DFT results

Task: estimate the r²SCAN+U result for Cr₃O₄ (space group P1̄, triclinic).
Answer: calculated density 4.81 g/cm^3 and decomposition energy ΔEd (compound minus competing phases) 108 meV per atom

Q: What does r2SCAN give for TiV₂O₇ (space group C2, monoclinic)?
A: The calculated density is 2.34 g/cm^3 and the cohesive energy (E_coh) is 6.12 eV per atom.

Task: estimate the r2SCAN result for CrN₂ (space group Fd3̄m, cubic) (NSP calculation).
Answer: calculated density 2.16 g/cm^3, cohesive energy (E_coh) 4.19 eV per atom and DOS(EF) 0.12 per eV per atom

Task: estimate the PBE result for chalcopyrite AgAlSe₂ (space group I4̄2d, tetragonal).
Answer: calculated density 4.81 g/cm^3, decomposition energy ΔEd (compound minus competing phases) -45 meV per atom and cohesive energy (E_coh) 3.42 eV per atom
Experiment gives it a density of 5.07 g/cm³ (chalcopyrite, X-ray).

Q: What does PBE give for Ba₃MgS₄ (space group I4̄3m, cubic)?
A: The calculated density is 4.27 g/cm^3, the decomposition energy ΔEd (compound minus competing phases) is 166 meV per atom and the cohesive energy (E_coh) is 4.22 eV per atom.

Task: estimate the PBE result for TbPd₄In₃ (space group Im3̄m, cubic).
Answer: calculated density 10.13 g/cm^3, decomposition energy ΔEd (compound minus competing phases) 68 meV per atom and DOS(EF) 0.48 per eV per atom

Task: estimate the r²SCAN+U result for BaCoSiO4 (space group R3).
Answer: calculated density 4.20 g/cm^3 and decomposition energy ΔEd (compound minus competing phases) 69 meV per atom

Q: What does rev-vdW-DF2 give for K₂Ta₃I₉ (space group C2/m, monoclinic)?
A: The calculated density is 5.84 g/cm^3 and the decomposition energy ΔEd (compound minus competing phases) is 24 meV per atom.

Task: estimate the r2SCAN result for Sr₃GeO₅ (space group I4cm, tetragonal).
Answer: calculated density 5.18 g/cm^3, decomposition energy ΔEd (compound minus competing phases) 24 meV per atom and cohesive energy (E_coh) 5.38 eV per atom

Task: estimate the r2SCAN result for LiYSiO₄ (space group I4̄, tetragonal).
Answer: calculated density 4.09 g/cm^3, decomposition energy ΔEd (compound minus competing phases) 101 meV per atom and cohesive energy (E_coh) 6.27 eV per atom

Task: estimate the r2SCAN result for CaIrBe (space group Imma, orthorhombic).
Answer: calculated density 8.37 g/cm^3, cohesive energy (E_coh) 4.66 eV per atom and DOS(EF) 0.51 per eV per atom

Task: estimate the r²SCAN+U result for Cs₁₃Fe₄O₁₇ (space group I4, tetragonal).
Answer: calculated density 4.65 g/cm^3, decomposition energy ΔEd (compound minus competing phases) 48 meV per atom and DOS(EF) 0.30 per eV per atom

Q: What does r²SCAN+D4 give for PH₂Cl (space group P2₁2₁2₁, orthorhombic)?
A: The calculated density is 1.67 g/cm^3.

Q: What does PBE give for ZrIr (space group P6₃/mmc, hexagonal)?
A: The calculated density is 11.68 g/cm^3, the decomposition energy ΔEd (compound minus competing phases) is 113 meV per atom, the cohesive energy (E_coh) is 7.53 eV per atom and the DOS(EF) is 0.58 per eV per atom.

Task: estimate the PBEsol result for TiH (space group Ibam).
Answer: calculated density 4.28 g/cm^3 and DOS(EF) 0.85 per eV per atom

Q: What does r²SCAN+U give for Ba₂CoInO₅ (space group Imma, orthorhombic)?
A: The calculated density is 6.21 g/cm^3 and the decomposition energy ΔEd (compound minus competing phases) is -54 meV per atom.